Q: What does harmonic transition-state theory on optB88-vdW//rev-vdW-DF2 give for the reaction Ru(chd)(CO)3* → Ru(CO)3* + chd* on Ru(0001) precovered with 5.0 O per nm² (1.59 nm² cell, chd: 1,3-cyclohexadiene) (remark: the same calculation in rev-vdW-DF2 missed its lab check on clean surfaces' barriers; the path may rise further; only an estimate, as no saddle converged; may be too fast, as any rise to the separated fragments isn't counted)?
A: The log10 k_fwd (s⁻¹) at 200 °C is -12.9, the log10 k_fwd (s⁻¹) at 300 °C is -8.0 and the log10 k_fwd (s⁻¹) at 400 °C is -4.6.

Q: What does harmonic transition-state theory on optB88-vdW//rev-vdW-DF2 give for the reaction MoO2F2* + Si* → MoO2F* + SiF* on Mo(110) (remark: the same calculation in rev-vdW-DF2 missed its lab check on barriers)?
A: The log10 of the forward rate coefficient in s⁻¹ per surface site at 200 °C, for unit coverages of the reactants is 8.2, the log10 of the forward rate coefficient in s⁻¹ per surface site at 300 °C, for unit coverages of the reactants is 9.0, the log10 of the forward rate coefficient in s⁻¹ per surface site at 400 °C, for unit coverages of the reactants is 9.5 and the log₁₀(k_−1/s⁻¹), reverse step, per site with θ = 1 for each reacting adsorbate, T = 300 °C is 4.2.